Calculated properties

crystal	symmetry	functional	remark	magnetic moment per atom [μB per atom]
Hf3Nb3Mo3C8	P31m, no. 157	r2SCAN	-	0.0
Na5Mo7Si4N18	P3m1	r2SCAN	the magnetic order is undecided	0.0
Pb2TeI2	R-3m, no. 166	rev-vdW-DF2	-	0.0
Pm2Ti2O7	Fd-3m, no. 227	r2SCAN	4f moments left out	0.0
Si2N2Te	Cmc21, no. 36	r2SCAN	-	0.0
CeThO4	R-3m, no. 166	r2SCAN	-	0.0
TlY7N7	P4/mmm	r2SCAN	-	0.0
rock-salt thorium monosulfide	-	r2SCAN+rVV10	-	0.0
ZnGa14GeN16	P-42m, no. 111	r2SCANh	-	0.0
YB3O6	P21/c	r2SCAN+rVV10	-	0.0
CaMg6Cu6	Immm, no. 71	r2SCAN	-	0.0
Li2V4O11	C2/m, no. 12	r2SCAN+U+rVV10	-	0.0